Calculated properties

According to LAK, Pb8S7Se (P2/m) (-0.75% biaxial strain in the (001) plane) has a calculated direct gap E_g,dir of 0.959 eV.